compound & space group & theory & result \\
\hline
intermetallic Y₃FeZn & No. 12 & r²SCAN & resistivity–mean free path product along the worst axis 35.0 ×10⁻¹⁶ Ω m²; spin polarization of the current 7 % \\
La₅Ni₂Sb (lanthanum nickel antimonide) & No. 140 & r²SCAN & La 5d electron count per atom (filled states) 2.3; occupied La 5d band centre relative to E_F -1.70 eV; La 4f electron count per atom (filled states) 0.2; occupied La 4f band centre relative to E_F -1.38 eV; Ni 3d electron count per atom (filled states) 8.8; occupied Ni 3d band centre relative to E_F -1.93 eV \\
intermetallic V₄W₄Mo₃ & No. 139 & r²SCAN & interband ε_2 at 3 eV 22; interband ε_2 at 5 eV 19 \\
MnMoN₂ (manganese molybdenum nitride) & No. 194 & r²SCAN shifted to the HSE06 gap & n_∞ 3.85; optical dielectric constant 14.8; refractive index n (λ = 589 nm) 4.74; optical anisotropy Δn in the long-wavelength limit 0.612; double refraction for 589 nm light 0.991; photon energy hν at the 1 per micron onset of direct absorption 1.75 eV \\